Computed values

compound; symmetry; case; theory; remark; S (600 K, doping 1e+18 cm⁻³) [μV K⁻¹]; S (600 K, doping 1e+19 cm⁻³) [μV K⁻¹]; S (600 K, doping 1e+20 cm⁻³) [μV K⁻¹]; S (600 K, doping 1e+21 cm⁻³) [μV K⁻¹]
Nb3S5; #1; n-type carriers; r²SCAN+SOC; The undoped crystal's own electrons and holes change the coefficient by 10 μV/K or more up to 10²⁰ per cm³ at 300 K, up to 10²¹ at 600 K and up to 10²¹ at 900 K, and the second set's often at heavier doping and lower temperature too. Those values, of which some even have their sign reversed, hang on the overlap, and on giving electrons and holes the same relaxation time. r2SCAN can close a real gap. HSE06 gives these bands no gap; 23; 20; -12; -56
SrLiAs; #62; n-type carriers; r²SCAN+SOC; -; -589; -393; -218; -91